Simulation summary

compound; space group; functional; formation enthalpy [eV atom⁻¹]
cubic LaYInCd; #216; MACE-MPA-0 (machine-learned potential); -0.44